{"formula": "amorphous HfO2 bearing 6.7 OH groups per square nanometer", "case": "surface Hf atom (bonded to 6 O, and to O of the adsorbate; 3.2 Å below the adsorbate-free surface's top heavy atom) beside reacted MeSO3H (split into CH3O3S (on Hf) and H (on O)), at a coverage of 0.84/nm²", "xc": "r²SCAN ΔSCF on r²SCAN+rVV10 geometries", "remark": "its lab check passed, but had no case like this; one small patch, and a learned potential made the glass; its calibration, in a metal, may not carry over; other products may be lower; less sure for a transition metal in a compound", "binding energy Eb of the hafnium 4f7/2 level with respect to the vacuum level of the surface without adsorbates (calibrated to one measured line) [eV]": 20.87}